Calculated properties

Crystal; Symmetry; Method; Average volume per atom [Å³ per atom]
TaRe2Al; Fm-3m; r²SCAN; 15.2
CNTa₄; P312; r²SCAN+rVV10; 13.4
Hf₃P; Cmcm; r²SCAN; 19.1
Be₃Ru₄Si; P4/mmm; r²SCAN; 11.1